DFT results

We ran r2SCAN meta-GGA on an ordered alloy with O substituting for 1 of 16 Si atoms in Si [#227] (Si15O, Imm2, net charge 0, tensile axis [111], other σ_ij = 0) (remark: the cell distorts with no load, and only one orientation of that was followed) and found that its strain energy (at 15% tensile strain) is 175.7 meV/atom, its strain energy (at 17.5% tensile strain) is 227.2 meV/atom, its strain energy (at 20% tensile strain) is 279.4 meV/atom and its strain energy (at 22.5% tensile strain) is 328.1 meV/atom. When a pair of neutral Y and Nb atoms in vacuum (screened-to-unscreened ratio of the internuclear potential, for the lowest state found) is calculated with scalar-relativistic r2SCAN (remark: not checked against measurements), the screening function (0.3 Å apart) is 0.128, the screening function (0.4 Å apart) is 0.0811, the screening function (0.45 Å apart) is 0.0653, the screening function (0.5 Å apart) is 0.0518, the screening function (0.6 Å apart) is 0.0342 and the screening function (0.7 Å apart) is 0.0239. When an adlayer of Cp on Si-terminated HfSi(210) (axes b < c < a) (periodic surface cell of 2.14 square nanometres) is calculated with r2SCAN+rVV10//rev-vdW-DF2 (remark: not checked against measurements), the mean formation energy per adsorbate (3.3 per nm², against CH4(g) and H2(g)) is 5.34 eV and the mean formation energy per adsorbate (3.7 per nm², against CH4(g) and H2(g)) is 5.40 eV. When a C atom (bonded to 3 H and C) of intact adsorbed BuPO3H2 on hydroxylated m-HfO2(-111) slab with 2.3 singly coordinated and 2.3 bridge-bonded OH groups per nm² of surface (areal coverage of 0.76 per square nanometer) is calculated with HSE06 ΔSCF on r2SCAN+rVV10 geometries (remark: its lab check passed, but had no case like this; at best metastable, as a reacted form is lower), the core-level C 1s binding energy (from the vacuum level of the adsorbate-free surface, calibrated to one measured line) is 289.72 eV. When a Ta_Si center in 4H-SiC (charge-state-specific ground-state geometry) is calculated with r2SCAN meta-GGA (remark: not checked against measurements), the lowest principal value of the elastic dipole (positive if it expands the crystal) (charge -1, Fermi level at the valence band top) is 8.0 eV, the middle principal value of the elastic dipole (positive if it expands the crystal) (charge -1, Fermi level at the valence band top) is 15.7 eV and the highest principal value of the elastic dipole (positive if it expands the crystal) (charge -1, Fermi level at the valence band top) is 15.7 eV. We ran r2SCAN meta-GGA on wz-Zn0.67Mg0.33O with Y and compensating vacancies on 4.17% and 2.08% of the cation lattice sites, respectively (σ = 0, single SQS configuration, Zn29Mg16Y2O48) (remark: not checked against measurements) and found that its longitudinal sound speed along c at open circuit is 6.47 km/s. When an In atom (with a share of the trapped electrons; neighbours O at 2.04, 2.12, 2.16, 2.29 and 2.52 Å; nearest metal In at 2.85 Å; 4.98 Å from the defect) at interstitial H (charge -1; as a hydroxyl; nearest metals Ga at 2.7 Å, In at 2.8 Å, In at 2.8 Å, Zn at 2.9 Å and In at 2.9 Å) in non-crystalline InGaZnO4 is calculated with HSE06 ΔSCF on r2SCAN geometries (remark: not checked against measurements; a learned potential made the glass; it may ionize in a larger cell; metals trap two of the electrons, and in HSE06 such forms are almost never as stable as charge +1; without the cell's charged background, about 0.2 eV higher per unit of positive charge), the core-level In 3d binding-energy shift (relative to its element's mean in the defect-free film) is -0.80 eV. When gaseous CH3CF=CH2⁺ (doublet, cation of: 2-fluoropropene) is calculated with ωB97X-D3(BJ), the Hirshfeld spin population on the F atom is 0.09 and the Hirshfeld spin population on the CH3 group is 0.07. When an In atom (bonded to 5 O; 3.23 Å from the defect) at an O vacancy holding one H (charge +1; as H on metal; the missing O was bonded to 2 In and 2 Zn; nearest metals In at 1.9 Å, Zn at 1.9 Å, In at 2.4 Å, Zn at 2.4 Å and Zn at 3.7 Å) in In-Ga-Zn oxide (amorphous, 2:1:3 metal atomic ratio) is calculated with LAK on r2SCAN geometries (remark: such values missed their lab check, which had only other elements; a learned potential made the glass), the quadrupole coupling C_Q of ¹¹⁵In is -259 MHz. We ran r2SCAN+rVV10//rev-vdW-DF2 on CH3CH2CHC* on the Si-terminated hexagonal MoSi2(10-11) surface (remark: the same calculation in rev-vdW-DF2 missed its lab check) and found that its formation energy (against CH4(g) and H2(g)) is 3.40 eV. We ran r2SCAN ΔSCF on HSE06 geometries on an Al atom (bonded to 6 O at 1.88 to 2.20 Å; 0.6 Å into the amorphous Al2O3 from the interface) in a stack of amorphous Al2O3/amorphous InGaZnO4 heterostructure (remark: atoms' shifts narrowly missed their lab check; one small model of the interface; the frozen core made Al's shifts 12% off in test molecules) and found that its core-level Al 2p binding-energy shift (relative to the mean line inside the amorphous Al2O3) is 0.47 eV. We ran RPBE on rescaled r2SCAN geometries on a freestanding [10-10]-oriented nanowire, 0.61 nm in diameter, of hexagonal Ru [#194] (10-atom repeat unit, axial transport at 300 K) (remark: not checked against measurements; functionals differ widely on its moments) and found that its ballistic conductance is 3.82 G₀, its ballistic conductance per cross-sectional area is 1.01 ×10¹⁵ S/m², its ratio to the bulk's ballistic conductance per area is 0.727, its ratio to the bulk's conductivity (at the same constant relaxation time) is 0.273 and its share of the ballistic conductance in the majority spin channel is 57 %. When the gas-phase F-loss channel [C2F5I]⁺ → [CF2ICF2]⁺ + F (parent molecule: pentafluoroiodoethane) is calculated with ωB97M-V//ωB97X-D3(BJ) (remark: not checked against measurements), the dissociation energy at 0 K is 3.60 eV. When tetragonal (P42/nmc) Hf0.5Zr0.5O2 with Ca on 3.12% of the cation sites and compensating vacancies on 1.56% of the O sites (clamped to the polar phase's (111) plane at -3% biaxial strain, in its own lowest orientation, one quasi-random Zr16Hf15CaO63 cell) is calculated with r2SCAN+rVV10 (remark: the tetragonal cell is distorted, and is tetragonal only on average), the effective coordination number of O is 3.2 and the mean bond length of O is 2.128 Å. When the rutile modification of TiO2 (monoclinic Cm-phase film, (111) orientation, biaxial strain of -3%) is calculated with r2SCAN+rVV10 (remark: not checked against measurements), the strain energy relative to the stress-free cell is 83.0 meV per formula unit and the mean in-plane stress (positive if tensile) is -15.0 GPa. When the gas-phase dissociative electron attachment e⁻ + SiF2(OMe) → SiF2⁻ + OCH3 is calculated with CCSD(T)//ωB97X-D3(BJ) (remark: not checked against measurements), the thermochemical threshold energy at 0 K is 2.63 eV. We ran PBE0-D3(BJ)/SMD//B3LYP-D4 on Si-Si scission by H2F3⁻(aq) (Si model cluster: Si(SiH3)F2-SiH3) (3 additional explicit water molecules, 1 M etchant, associative mechanism) (remark: this method missed its lab check) and found that its Gibbs energy of the reactant complex relative to the separated reactants (25 °C) is 22.5 kJ/mol, its Gibbs energy of the first intermediate relative to the separated reactants (adduct, 25 °C) is 1.3 kJ/mol, its Gibbs energy of the second intermediate relative to the separated reactants (with the bond broken and a new group on the center, 25 °C) is 69.6 kJ/mol, its Gibbs energy of the third transition state relative to the separated reactants (Si-F forms and 3 H transfers, 25 °C) is 69.6 kJ/mol and its Gibbs energy of the product complex relative to the separated reactants (25 °C) is -101.9 kJ/mol. When solid Sn(dmae)2 (molecular crystal, space group Aea2, 2 formula units per primitive cell) is calculated with rev-vdW-DF2 (remark: this method missed its lab check on differences between like compounds; melting and decomposition are ignored; this method overstates metal-organics' vapor pressures, on average over tenfold; this functional's sublimation energies depend on the pseudopotentials), the log10 of the vapor pressure in Pa (25 °C) is -1.1, the log10 of the vapor pressure in Pa (50 °C) is 0.1, the log10 of the vapor pressure in Pa (100 °C) is 2.1, the log10 of the vapor pressure in Pa (150 °C) is 3.6 and the sublimation temperature at a vapor pressure of 1 Torr is 373 K. When the gas-phase reaction AuMe(NH3) → AuMe + NH3 is calculated with ωB97M(2)//PBE0-D3(BJ) (remark: this method missed its lab check), the bond dissociation enthalpy at 298 K is 128.4 kJ/mol. When an Al atom (bonded to 4 C) of intact adsorbed Al2Me6 on hydroxylated α-cristobalite SiO2(101) (single silanols, 4.9 OH/nm²) (areal coverage of 0.61 per square nanometer) is calculated with PBEsol ΔSCF on r2SCAN+rVV10 geometries (remark: its lab check passed, but had no case like this; partly dissociated, with a bond stretched by over 18%; its calibration, in a metal, may not carry over), the core-level Al 2p3/2 binding energy (from the vacuum level of the adsorbate-free surface, calibrated to one measured line) is 78.03 eV. We ran ωB97M-V without VV10//ωB97X-D3(BJ) on gaseous Ir(PF3)3 (name: tris(trifluorophosphine)iridium) and found that its dipole moment is 0.94 D. When the gas-phase dissociative ionization e⁻ + SiMe3(vinyl) → SiMe3⁺ + C2H3 + 2 e⁻ is calculated with PBE0-D3(BJ)//ωB97X-D3(BJ) (remark: not checked against measurements), the thermochemical threshold energy at 0 K is 10.35 eV. We ran PBEsol ΔSCF on r2SCAN+rVV10 geometries on an S atom (bonded to H and C, and to 2 Co of the surface) of intact adsorbed EtSH on bare Co(0001) (coverage 1.19 per nm²) (remark: its lab check passed, but had no case like this; at best metastable, as a reacted form is lower) and found that its core-level S 2p3/2 binding energy (from the Fermi level, calibrated to one measured line) is 163.81 eV. We ran HSE06 hybrid DFT on wurtzite-type AlN with zinc substituted on 8.33% and hafnium on 8.33% of the cation sites (σ = 0, single SQS configuration, Al40Zn4Hf4N48) (remark: the same calculation in r2SCAN+rVV10 missed its lab check) and found that its electromechanical coupling kt² is 8.8 %. When the reaction cyclo[CH(SiCl)CHCHCHCH]* → (Cp)* + SiCl* on Si-terminated NiSi2(111) is calculated with r2SCAN+rVV10//rev-vdW-DF2 (remark: the same calculation in rev-vdW-DF2 missed its lab check), the activation barrier from the adsorbed reactant is 0.86 eV. When the etch step (*N)3SiF + H2O(g) → (*N)2SiF(OH) + *NH (H2O breaking the Si-N back bond) on amorphous Si3N4 surface with 4.3 F/nm² and 4.3 NH/nm² (1.16 nm² slab cell, reaction at the Si with starting bonds of 1.58 Å to F and 1.73, 1.77 and 1.80 Å to N, of which the 1.80 Å one is cleaved) is calculated with r2SCAN+rVV10 (remark: its edge-sharing tetrahedra may be unusually reactive; one patch of a glass that a learned potential made; one site of one small amorphous model; the surface is metastable, as it has a lower form), the length of the new Si-O bond in the product is 1.63 Å and the length of the new N-H bond in the product is 1.02 Å. We ran B2GP-PLYP-D3(BJ)//ωB97X-D3(BJ) on the gas-phase dissociation SiCl3(NEt2) → SiCl2(NEt2) + Cl (remark: not checked against measurements) and found that its bond dissociation energy at 0 K is 4.68 eV. We ran PBE0-D3(BJ)/SMD//B3LYP-D4 with 12 explicit outer waters on [Co(NH3)4(H2O)2]^2+ + NH3 <=> [Co(NH3)5(H2O)]^2+ + H2O (aqueous) (remark: the same calculation in ωB97M-V/SMD missed its lab check; the method's mean absolute error on like measurements is 2.2 log units) and found that its log10 of the binding constant at 25 °C is 0.6. When the gas-phase dissociation Ge(NMe2)3 → Ge(NMe2)2 + NMe2 is calculated with ωB97M-V//ωB97X-D3(BJ) (remark: not checked against measurements), the bond dissociation energy at 0 K is 0.99 eV. When a pair of neutral As and Lu atoms in vacuum (lowest electronic state found, relative to the separated-atom limit) is calculated with scalar-relativistic ωB97M-V (remark: not checked against measurements), the interaction energy (0.8 Å apart) is 474.5 eV, the interaction energy (0.9 Å apart) is 290.8 eV, the interaction energy (1 Å apart) is 183.3 eV, the interaction energy (1.1 Å apart) is 116.6 eV, the interaction energy (1.2 Å apart) is 74.44 eV and the interaction energy (1.3 Å apart) is 47.72 eV. When CoCp(CO)2 adsorbed on a free sheet of graphene (molecularly adsorbed at 0.77 per nm²) is calculated with r2SCAN+rVV10 (remark: not checked against measurements), the adsorption energy (negative if bound) is -0.53 eV. When a pair of neutral Cl and Se atoms in vacuum (lowest electronic state found, relative to the separated-atom limit) is calculated with scalar-relativistic MP2 (remark: not checked against measurements), the interaction energy (0.4 Å apart) is 2096.0 eV, the interaction energy (0.45 Å apart) is 1550.6 eV, the interaction energy (0.5 Å apart) is 1142.4 eV, the interaction energy (0.6 Å apart) is 627.5 eV, the interaction energy (0.7 Å apart) is 374.1 eV and the interaction energy (0.8 Å apart) is 238.8 eV.